Calculations on Pt2Sc3 (P-3m1, #164) with r2SCAN+rVV10 yield an atomic volume of 20.1 Å³/atom.